InSb3O6 (P2_1/c) / Meep, on r²SCAN+rVV10 with the gap of HSE06 / wire-grid extinction ratio at 193 nm 48.2 dB / wire-grid transmittance at 193 nm 28 %
Pb2GaSbO6 (R3) / Meep, on r²SCAN with the gap of HSE06 / wire-grid extinction ratio at 193 nm 27.5 dB / wire-grid transmittance at 193 nm 29 %
NaNbSb2O6 (Pa-3), gap: HSE06, wavelength: 193, period: 100, width: 30, height: 150 / Meep, on r²SCAN+U with the gap of HSE06 / wire-grid extinction ratio at 193 nm 35.6 dB / wire-grid transmittance at 193 nm 29 %
calcium bismuth oxide (CaBi2O4) (R-3m) / Meep, on r²SCAN with the gap of HSE06 / wire-grid extinction ratio at 193 nm 42.6 dB / wire-grid transmittance at 193 nm 28 %
LaYSbS (R3m), gap: HSE06, wavelength: 193, period: 100, width: 30, height: 150 / Meep, on r²SCAN / wire-grid extinction ratio at 193 nm 26.0 dB / wire-grid transmittance at 193 nm 28 %
magnesium palladium fluoride (MgPdF6) (P312) / Meep, on r²SCAN with the gap of HSE06 / wire-grid extinction ratio at 193 nm 17.8 dB / wire-grid transmittance at 193 nm 39 %
Cd2V2O7 (C2/m), gap: HSE06, wavelength: 193, period: 100, width: 30, height: 150 / Meep, on r²SCAN with the gap of HSE06 / wire-grid extinction ratio at 193 nm 23.0 dB / wire-grid transmittance at 193 nm 35 %
gallium vanadium oxide (GaVO4) (P-1) / Meep, on r²SCAN with the gap of HSE06 / wire-grid extinction ratio at 193 nm 48.3 dB / wire-grid transmittance at 193 nm 28 %
Ca3Ga4Al7 (C2/m) / Meep, on r²SCAN / wire-grid extinction ratio at 193 nm 7.0 dB / wire-grid transmittance at 193 nm 27 %
yttrium iodide (YI2) (I4/mmm) / Meep, on r²SCAN / wire-grid extinction ratio at 193 nm 29.3 dB / wire-grid transmittance at 193 nm 27 %
In2TeO5 (P-1) / Meep, on r²SCAN+rVV10 with the gap of HSE06 / wire-grid extinction ratio at 193 nm 36.4 dB / wire-grid transmittance at 193 nm 28 %
Zr4N3Cl2 (P-3m1) / Meep, on r²SCAN+D4 / wire-grid extinction ratio at 193 nm 37.3 dB / wire-grid transmittance at 193 nm 29 %
iron tin sulfide (Fe2SnS4) (P-42m) / Meep, on r²SCAN with the gap of HSE06 / wire-grid extinction ratio at 193 nm 28.4 dB / wire-grid transmittance at 193 nm 32 %
lanthanum palladium gallium oxide (La2Pd5GaO2) (I4/mmm) / Meep, on r²SCAN / wire-grid extinction ratio at 193 nm 19.0 dB / wire-grid transmittance at 193 nm 27 %
PbBiO2Cl (Pnma), gap: HSE06, wavelength: 193, period: 100, width: 30, height: 150 / Meep, on r²SCAN+rVV10 with the gap of HSE06 / wire-grid extinction ratio at 193 nm 31.6 dB / wire-grid transmittance at 193 nm 25 %
potassium magnesium indium sulfide (KMgInS3) (Cmcm) / Meep, on r²SCAN with the gap of HSE06 / wire-grid extinction ratio at 193 nm 38.5 dB / wire-grid transmittance at 193 nm 20 %